Br2Cs2I4Ta (space group No. 12) was studied in r2SCAN+rVV10, where its ΔHf equals -1.28 eV per atom.
AgBS2 (space group R3c) was studied in r²SCAN, where its elastic shear modulus equals 8.5 GPa, its E-modulus equals 23.5 GPa, its negative ratio of transverse to axial strain equals 0.38, its calculated density equals 3.58 g/cm3, its bulk modulus −V(∂P/∂V) equals 27.1 GPa and its universal anisotropy factor AU equals 2.5.